Within DFT (r2SCAN), GaAlBAs2P (space group C2) is found to have a hole effective mass mh* harmonically averaged over directions of 0.235 m_0 and a mixing energy relative to GaAlBP3 and GaAlBAs3 in the Imm2 structure of 9.351 meV atom⁻¹.
Within DFT (r2SCAN), the neutral P vacancy (site 1 of 6) in GaAl4B3P8 (space group Cm, no. 8) (32-atom simulation cell) is found to have a theoretical E_gap (HOMO-LUMO) of 0.000 eV.
Within r2SCAN+SOC, Sc2Pt9Zn (space group P4/mmm) is found to have a density of electronic states g(E) within roughly 0.4 eV on either side of the Fermi level of 0.653 states/eV per atom.
LiScSi2O6 pyroxene (space group C2/c, no. 15) was studied in hybrid DFT (HSE06), where its theoretical energy band gap equals 7.1 eV.
Within PBEsol+D3, Ba2SrSi3O9 (space group R-3m) (remark: doubtful: it includes the strain energy of another functional's geometry) is found to have an E_form of -3.1 eV/atom.
Pb at the Bi position in FeBi2HfO6 (space group P2_1/c, no. 14) (1 out of 8) was studied in revPBE0 (remark: doubtful: the result may owe much to the strain of another method's geometry), where its theoretical largest energy gap near the Fermi level equals 1.000 eV and its theoretical E_gap (HOMO-LUMO) equals 1.000 eV.
Within MACE-MPA-0 (machine-learned potential), a (010)-oriented NiIn2 surface (space group Fddd, no. 70) (film 9.4 angstroms in thickness) is found to have a surface energy σ of 0.7 J m⁻².
Within DFT (r2SCAN), Y5AgSe3S (space group Cm, no. 8) is found to have an avg. distance from Se to its 6 NNs of 2.899 Å and an avg. distance from S to its 6 NNs of 2.807 Å.
a (11-20)-oriented ilmenite NiTiO3 surface (space group R-3, no. 148) (film 10.0 angstroms in thickness) was studied in DFT (PBEsol) (remark: not the ground state), where its IP equals 5.9 eV.
Within DFT (r2SCAN), In at the Sn position in SnGeSi4 (space group P-3m1, no. 164) (1 out of 6) is found to have a density of electronic states g(E) within roughly 0.4 eV on either side of the Fermi level of 0.079 states/eV per atom.
Within DFT (PBEsol), CaPt4Ge2 (space group P4_2/mnm, no. 136) is found to have an atomic volume of 17 Å3/atom.
Sc substituting for In in La6In2CO (space group Fm-3m) (1 in 8) was studied in HSE12, where its density of electronic states g(E) within roughly 0.4 eV on either side of the Fermi level equals 0.445 states/eV per atom.
A freestanding sheet of CdGeBr4 (space group C2/m, no. 12) (1-layer slab) was studied in N12 (remark: doubtful: it includes the strain energy of another functional's geometry), where its E_form equals -0.7 eV/atom.
Within DFT-LDA, CsZnBr3 (space group C2/m, no. 12) (remark: doubtful: it relaxed to a cell whose proportions differ from the given one's by over 8%) is found to have a bulk elastic modulus of 18 GPa.
The (110) surface of Sr2AuBi (space group Fm-3m) (13.9 Å film) was studied in HSE12s (remark: doubtful: it includes the strain energy of another functional's geometry), where its surface energy σ equals 0.5 J m⁻².
Sr at the Ca position in Ca2B2SiO7 (space group P-42_1m, no. 113) (1 out of 8) was studied in hybrid DFT (HSE06), where its a equals 7.112 Å, its c equals 4.854 Å, its average nearest-neighbor distance at the 8-coordinate dopant site equals 2.503 Å and its ΔV_atom/V_atom equals 1.218 %.